r2SCAN-D4/SMD//B3LYP-D4 predicts that the aqueous cleavage of the Si-O bond of Si(OH)3-OGe(OH)3 (a cluster model of SiGe's oxide) by HO2⁻ (keeping its O-O bond) (associative pathway, 3 additional explicit waters, etchant concentration 1 mol/L) (remark: this method missed its lab check) has a Gibbs free energy of the reactant complex relative to the separated reactants at 25 °C of -29.8 kJ mol⁻¹, a Gibbs free energy of the first transition state (Si-O bond formation) relative to the separated reactants at 25 °C of 8.4 kJ mol⁻¹, a relative Gibbs energy of the intermediate adduct (25 °C, separated reactants taken as zero) of -6.0 kJ mol⁻¹, a Gibbs energy at 25 °C of the second transition state, where the silicon–oxygen bond breaks, referenced to infinitely separated reactants of 25.2 kJ mol⁻¹ and a ΔG of the product complex vs. separated reactants (25 °C) of -18.1 kJ mol⁻¹. HSE06 on r2SCAN geometries predicts that BP (F-43m) with 6.25% of the P atoms replaced by O (2.7×10²¹ cm⁻³) (ordered doping, neutral 3m-symmetry centers, lattice parameters constrained to undoped r2SCAN values, excluding spin-orbit coupling) (remark: not checked against measurements; other states lie between the host-like edges) has a calculated doping-induced change in the separation of the host-like conduction and valence band edges of 0.297 eV and a calculated E_LUMO − E_HOMO of the doped cell over the sampled k-points of 0.821 eV. r2SCAN on HSE06 geometries gives interstitial Pt in 4H-SiC [P63mc] (4H polytype, charge +1, spin 1/2, about C1 symmetry, nucleus: C with 4 Si at 1.80 to 1.90 Å, 2.84 Å from the atom with the most spin) (remark: in a test radical the isotropic part was over 25% off the all-electron value) an isotropic ¹³C hyperfine coupling constant of 24.7 MHz and a dipolar part of the ¹³C hyperfine interaction, (A∥ − A_iso)/2 of 5.36 MHz. transition-state theory with Eckart tunneling on PBE0-D3(BJ)//ωB97X-D3(BJ) predicts that the gas-phase reaction Hf(CH3)2Cp2 + SiCl(OSiH3)3 → Hf(CH3)2CpCl + Si(OSiH3)3(cyclo[CHCHCHCHCH]) (second reactant: a molecular model of a chloride; surface modeled: silica) (remark: not checked against measurements) has a log10 of the bimolecular rate constant in cm³/(molecule·s) at 100 °C (high-pressure limit) of -38.2, a log10 of the bimolecular rate constant in cm³/(molecule·s) at 200 °C (high-pressure limit) of -33.8, a log10 of the bimolecular rate constant in cm³/(molecule·s) at 300 °C (high-pressure limit) of -30.9 and a log10 of the bimolecular rate constant in cm³/(molecule·s) at 400 °C (high-pressure limit) of -28.8. LAK on r2SCAN geometries predicts that an O atom (bonded to 1 In, 1 Ga and 2 Zn; to 1 In, 1 Ga and 1 Zn without the defect; 2.76 Å from the defect) at an O vacancy holding two H (charge 0; as two H on metals; the missing O was bonded to 1 In, 1 Ga and 2 Zn; nearest metals Ga at 1.8 Å, Zn at 2.1 Å, In at 2.4 Å, Zn at 2.6 Å and Ga at 3.3 Å) in amorphous 1:1:4 indium-gallium-zinc oxide (remark: such values missed their lab check; a learned potential made the glass; the sign means little, as η is near 1) has a C_Q(¹⁷O) of -3.38 MHz. r2SCAN-D4/SMD//B3LYP-D4 gives Si-Si bond oxidation by H2O2 in water (silicon cluster model Si(SiH3)2(OH)-SiH3) (1 further explicit water, etchant at 1 mol/L, an alternative to the lowest path found, one-step oxidation) (remark: this method missed its lab check) an activation free energy at 25 °C (largest rise from the reactants or any earlier minimum) of 123.1 kJ mol⁻¹. r2SCAN+rVV10 predicts that the reaction SiH3CH3(g) → SiH3* + CH3* (dissociative adsorption; the two halves go to neighbouring atoms of two dimers in one row) at whichever two nearby dimer atoms give the lowest path (bare Ge and bare Ge) on clean Ge(001)-(2×1) surface (2.56 nm² slab cell) has a ZPE(TS) − ZPE(adsorbed state) of -0.02 eV, a zero-point energy correction to the transition-state energy relative to the separated reactants of 0.00 eV, a zero-point correction to E_ads before reaction of 0.02 eV and a change in the product's energy relative to the separated reactants on including ZPE of 0.02 eV. HSE06 ΔSCF on r2SCAN+rVV10 geometries gives a C atom (in C5CrO5; bonded to O and Cr; one of 5 alike) of the adsorbed product of the step Cr(CO)6 → Cr(CO)5* + CO on hydroxylated α-Al2O3(0001), with 15.3 bridging OH per nm² (coverage 0.73 per nm²) (remark: its lab check passed, but had no case like this; the product may have lower forms; less sure, as electrons probably drifted into a level that the hole pulls down) a BE(C 1s) relative to E_vac of the surface prior to adsorption (single-line experimental calibration) of 291.84 eV. PBEsol ΔSCF on r2SCAN+rVV10 geometries predicts that an O atom (bonded to C, and to 2 La of the surface) of intact adsorbed HCOOH on bare h-La2O3(0001) (surface coverage 0.83 nm⁻²) (remark: not checked against measurements; at best metastable, as a reacted form is lower; a bond of the surface opens; a little less sure, as it converged slowly) has an O 1s XPS chemical shift referenced to the O atom bonded to C in the free HCOOH molecule of -3.68 eV. HSE06 at r2SCAN's lattice gives sodium in an interstitial position in quartz (SiO2) [P3221] (charge +1, C1 but nearly C2 symmetry, atom: the defect's Na, with 6 O as neighbours) an Einstein wavenumber ν̃_E in the stiffest direction with the remaining atoms held fixed of 394 cm-1. r2SCAN+rVV10//rev-vdW-DF2 gives an adlayer of atomic O on Al/Cu-terminated θ-CuAl2(101) (1.41 nm² cell) (remark: not checked against measurements; the surface itself rearranges; may be far too high, as forms that rebuild the surface were set aside; the thin slab's top layer has slid) a ΔEf per adsorbate at 13.5 nm^-2 vs. O2(g), mean of -4.50 eV. DD-PBE0 on HSE06 geometries gives a scandium–yttrium defect pair (Sc(Al)–Y(Al)) in AlN (charge -1, spin 1/2, about C1 symmetry, nucleus: Al with 4 N at 1.87 to 1.90 Å, 5.31 Å from the atom with the most spin) (remark: the isotropic part lacks core polarization) a ²⁷Al Fermi contact coupling A_iso of 24.3 MHz and a b(²⁷Al) = (A∥ − A_iso)/2 of 1.09 MHz.